First-principles data

Q: What does phonons alone in r²SCAN, at 300 K give for NiPd3Si4 (P21/m)?
A: The r2SCAN electron mean free path at room temperature is 9.0 nm.

Task: estimate the r2SCAN meta-GGA result for ScSbO4 (Cmmm).
Answer: min. directional CLTE (r2SCAN, 300 K) 0.5 ppm/°C and highest linear thermal expansivity over all directions at room temperature from r2SCAN 6.2 ppm/°C

Task: estimate the r²SCAN+rVV10 result for YCo4Sn2GeSb9 (P1).
Answer: volumetric mass density 7.87 g/cm³ and E_coh 3.76 eV atom⁻¹

Q: What does r²SCAN, for the best-conducting or the mean polarisation give for MgRuSn4 (I4/mcm) (remark: above a zero of ε1 at 0.60 eV that is too damped to count)?
A: The lowest plasmon resonance energy (max-conductivity or avg. polarization) is 15.24 eV.